First-principles data

Crystal & Symmetry & System & Method & Remark & Result \\
\hline
InMe3 adsorbed on bare monoclinic HfO2(001) & - & coverage 0.95 × 10¹⁴ cm⁻², molecular state & r2SCAN+rVV10 & the surface is metastable, as it has a lower form & net atoms-in-molecules (Bader) charge on the adsorbate 0.08 e; vacuum energy level shift on adsorption -0.66 eV \\
CH$_{3}$CCH(ads) → CH$_{2}$CCH(ads) + H(ads) on the Mo(110) surface & - & - & rev-vdW-DF2 & - & breaking C-H bond distance at the TS 1.64 angstrom; TS imaginary mode frequency with a frozen slab (absolute value) 961 cm^-1; net Bader charge of the adsorbate at the transition state -1.29 e; zero-point energy contribution to the forward activation barrier -0.16 eV \\
Al3Sc & Pm-3m & Mo migration by the vacancy mechanism, on Al's site, paired with a vacancy of Al & r2SCAN & - & molybdenum Bader net charge in the minimum-energy state -1.31 e; μ(Mo) in the lowest-energy state 0.0 μB; relaxation volume in the lowest-energy state 1.4 Å³; closest Mo-Al contact in the lowest-energy structure 2.78 angstrom; closest Mo-Sc contact in the lowest-energy structure 2.88 angstrom \\
unsupported (110) nanosheet comprising 8 cationic layers of m-Hf$_{0.5}$Zr$_{0.5}$O$_{2}$ (P21/c) & - & layer-by-layer Hf/Zr alternation, 2 O per surface exchanged for F (2 F per O) in a 38 Å² cell & r2SCAN+rVV10 & not checked against measurements & surface energy σ (mean of both faces, relative to the crystal and free HF and H2O at 0 K) -0.21 J/m²; energy above the monoclinic bulk (space group P21/c), with HF and H$_{2}$O referenced to the free molecules at 0 K -63.3 meV per cation; bulk energy difference ΔE, parent phase minus monoclinic (P21/c) phase 0.4 meV per cation; reaction energy ΔE$_{r}$ of the pristine film with HF, releasing H$_{2}$O, per O replaced by 2 F (negative if favourable) -2.406 eV; absolute difference in E$_{vac}$ between the top and bottom surfaces 0.07 eV; shift in bulk-based ionization potential from the bare-slab value (averaged over both surfaces) 3.61 eV \\
Mo_Si in NiSi$_{2}$(111) (Si termination, depth 1.4 Å) & - & - & rev-vdW-DF2 & this method missed its lab check on pure metals & substitution energy of Mo for Si relative to bulk Mo and bulk Si 1.30 eV; solute segregation energy (zero at the corresponding site 4.6 Å deep, negative where this site is more stable) 0.46 eV \\
α-PbO2-type TiO2 with 2 Al for Ti and 2 Cl for O in 8 formula units & - & lowest arrangement found, stress-free & PBEsol & the same calculation in r2SCAN+rVV10 missed its lab check; the α-PbO2-type cell is partly reconstructed; these methods wrongly put other TiO2 phases below rutile; the α-PbO2-type cell's phonons weren't tested & ΔE vs. rutile -2.9 meV per formula unit \\
oxygen vacancy near the a-HfO$_{2}$/a-InGaZnO$_{4}$ interface & - & 0.0 Å into the amorphous HfO2 from interface 1, total charge +2, reaction: H in the O vacancy + H on a nearby anion → the vacancy + H2 & r2SCAN + transition-state theory with a kT/h prefactor & one path at one site in one model; may include a change elsewhere in the stack; not checked against measurements & log10(k$_{f}$/s⁻¹) with zero-point energy correction at 125 °C -0.6; log10(k$_{f}$/s⁻¹) with zero-point energy correction at 400 °C 5.2 \\
amorphous SiO$_{2}$ with an areal OH density of 4.1 groups/nm² & - & reaction O-H* + O-SiH2(NHtBu)* → (O)2SiH2* + tBuNH2 (later ligand exchange; following O-H* + SiH2(NHtBu)2 → O-SiH2(NHtBu)* + tBuNH2; the grafted Si is bonded to one O of the surface), A = 1.45 nm² per surface cell & ωB97M-V//r2SCAN+rVV10 with a CCSD(T) cluster correction & r2SCAN+rVV10 missed its lab check on barriers; may be largely strain; one patch of a glass that a learned potential made & barrier height with respect to the start of the path 0.53 eV; energy barrier of the reverse surface reaction, from adsorbed products 0.43 eV; overall energy barrier including desorption (largest rise from any state to a later one) 0.79 eV \\
gas-phase dissociative ionization e⁻ + TaCl4(acac) → TaCl3(acac)⁺ + Cl + 2 e⁻ & - & acac: acetylacetonato & B2GP-PLYP-D3(BJ)//ωB97X-D3(BJ) & not checked against measurements & thermochemical threshold E$_{th}$(0 K) 9.99 eV \\
Si(100)-(2×1), with one H on each dimer atom & - & C atom (in C5H9O2; bonded to 3 H and C; one of 2 alike) of reacted acetylacetone (enol) (turned into C5H9O2 (with H from the slab, on Si)), coverage 0.85 per nm² & r2SCAN ΔSCF on r2SCAN+rVV10 geometries & other products may be lower & C 1s core-level binding energy (CLBE, from the surface's pre-adsorption vacuum level, aligned to one measured peak) 289.22 eV \\
a-In–Ga–Zn–O with cation ratio In:Ga:Zn = 4:2:3 & - & O atom (neighbours Zn at 1.80 Å (which has 3 O), In at 2.07 Å (6 O), In at 2.14 Å (6 O)), sample 1, generated by quenching, no defect introduced, smeared by 1 eV, energy axis anchored to the peak position measured for ZnO & r2SCAN with a full core hole & such values missed their lab check; a learned potential made the glass & rising-edge energy at 0.25 Mb in the O K-edge absorption spectrum 531.57 eV; center of gravity of the O K-edge absorption from 528 to 548 eV 538.36 eV; 1st peak energy in O K-XANES (of 3 peaks) 533.8 eV; energy of the 2nd of 3 maxima in the oxygen K-edge X-ray absorption spectrum 537.5 eV; E$_{peak}$ (O K-edge absorption, peak 3 of 3) 541.2 eV \\
tetragonal germanium dioxide & - & $\mathrm{F_{O}}$-$\mathrm{V_{O}}$, lowest formation energy configuration for each q & r2SCAN & the pair may not be bound; not checked against measurements & ΔV$_{rel}$ (q = +3, E$_{F}$ = E$_{V}$) 6.1 Å³; relaxation volume of the defect with charge +3, electron chemical potential at the CBM 30.8 Å³; linear strain dependence of the formation energy under in-plane biaxial tension on (001), defect charge +3, Fermi level pinned at the valence band edge -111 meV/%; strain sensitivity of the defect formation energy under [100] uniaxial tensile stress, signed minimum over orientations (q = +3, Fermi level at VBM) -33 meV/%; maximum strain derivative of the defect formation energy over orientations, uniaxial tension along [100], charge state +3, Fermi level at the VBM -26 meV/% \\
amorphous InGaZnO$_{4}$ surface with OH at an areal density of 6.9 nm⁻² & - & surface Ga atom (bonded to 4 O; 1.7 Å below the adsorbate-free surface's top heavy atom; one of 2 alike) beside the adsorbed product of the step O-H* + O-Mg(C5H5)* → (O)2Mg* + CpH (earlier: MgCp2 binds at O-H and loses Cp as CpH), at a coverage of 0.86/nm² & HSE06 ΔSCF on r2SCAN+rVV10 geometries & its lab check passed, but had no case like this; one small patch, and a learned potential made the glass; the surface is metastable, as it has a lower form; its calibration, in a metal, may not carry over; the product may have lower forms & Ga 2p3/2 core-level binding energy (CLBE, from the surface's pre-adsorption vacuum level, aligned to one measured peak) 1121.69 eV \\
an O vacancy holding one H in amorphous In-Ga oxide (In:Ga = 1:5) & - & charge 0, with H bonded to Ga at 1.66 Å, Ga at 1.99 Å, and 2.37 Å from the nearest O & r2SCAN & a learned potential made the glass & q$_{Bader}$(H) -0.51 e \\
a-Si$_{3}$N$_{4}$ with an areal density of 4.3 per nm² for NH$_{2}$ and 4.3 per nm² for NH & - & reaction [C5H7O2]* + Ru(tmm)(CO)3 → [C5H7O2]Ru(tmm)(CO)2* + CO (Ru(tmm)(CO)3 = tricarbonyl(trimethylenemethane)ruthenium) at a full inhibitor layer of acetylacetone (enol) (bound by Hacac + NH2* → C5H7O2* + NH3; 3.4 per nm²), A = 1.16 nm² per cell & r2SCAN+rVV10 & not checked against measurements; from a constrained structure, not a true saddle; its edge-sharing tetrahedra may be unusually reactive; one patch of a glass that a learned potential made; the slab has a lower form & ΔE$_{TS}$ (vs. separated reactants) 1.41 eV; reaction barrier from the adsorbed state 1.89 eV \\
second transition state in the aqueous cleavage of the Sn-O bond of Sn(CH3)(OH)2-OSn(OH)2CH3 (a cluster model of a tin-oxo resist) by HF2⁻ with NH4⁺ & - & 3 further explicit waters, etchant at 1 mol/L, its parts already together, a path on which the metal first binds the new group; at this point: Sn-F forms & B3LYP-D4/C-PCM & - & interatomic distance r(Sn-O) for the bond to the departing group 1.996 angstrom; imaginary frequency magnitude 56 cm^-1; forming Sn–F bond distance 3.154 angstrom; angle between the forming bond and the leaving-group bond 70 degrees \\